{"compound": "TaSi5C6", "space_group": "P3m1", "system": "neutral silicon-on-tantalum antisite (Si_Ta), 48-atom cell", "method": "GFN1-xTB (tight binding)", "DOS within ~0.4 eV of EF [states/eV per atom]": 0.142}
{"compound": "ordered TiSi0.5Ge0.5", "space_group": "Pmmm", "system": "indium-on-germanium substitution (In_Ge), 1 in 8", "method": "PBE", "DOS within ~0.4 eV of EF [states/eV per atom]": 0.640}
{"compound": "tetragonal SnO", "system": "antimony-on-tin substitution (Sb_Sn), 6.25% Sb", "method": "PBE+D3(BJ)", "DOS within ~0.4 eV of EF [states/eV per atom]": 0.063}
{"compound": "NbW2SnS8", "space_group": "P-6m2", "system": "tellurium-on-sulfur substitution (Te_S) (site 2 of 4), 1 in 24", "method": "revTPSS", "DOS within ~0.4 eV of EF [states/eV per atom]": 0.228}
{"compound": "FeNiTlS2", "space_group": "I-4m2", "method": "PBEsol", "remark": "not the ground state", "DOS within ~0.4 eV of EF [states/eV per atom]": 0.669, "spin polarization ratio near the Fermi energy [%]": 24.26, "maximum spin magnetic moment on a single atom [Bohr magnetons]": 1.647}
{"compound": "CaZn2Sb2", "space_group": "P-3m1", "method": "LAK", "remark": "doubtful: the cell isn't fully relaxed", "DOS within ~0.4 eV of EF [states/eV per atom]": 0.027}
{"compound": "AgAl", "space_group": "P-6m2", "system": "silicon-on-aluminum substitution (Si_Al), under -0.8% of biaxial strain in the (0001) plane, 12.5% Si", "method": "PBE+D4", "DOS within ~0.4 eV of EF [states/eV per atom]": 0.284}
{"compound": "TiSb2", "space_group": "I4/mcm", "system": "neutral hydrogen at an interstitial site (H_i), 24-atom cell", "method": "PBEsol", "DOS within ~0.4 eV of EF [states/eV per atom]": 0.429}
{"compound": "Rb2Hg7", "space_group": "P-3m1", "method": "SCAN", "DOS within ~0.4 eV of EF [states/eV per atom]": 0.339}
{"compound": "TaNbSe2Te2", "space_group": "P-6m2", "system": "aluminum-on-niobium substitution (Al_Nb), 1 in 4", "method": "PBE", "DOS within ~0.4 eV of EF [states/eV per atom]": 0.691}
{"compound": "CoNi3H4", "space_group": "Pm-3m", "method": "LDA (VWN)", "DOS within ~0.4 eV of EF [states/eV per atom]": 0.830, "spin polarization ratio near the Fermi energy [%]": -22.39, "maximum spin magnetic moment on a single atom [Bohr magnetons]": 0.519}
{"compound": "NbTaMo2", "space_group": "I4/mmm", "system": "neutral Mo-on-Ta antisite, under -3% of biaxial strain in the (001) plane, 32-atom cell", "method": "PBEsol", "DOS within ~0.4 eV of EF [states/eV per atom]": 0.608}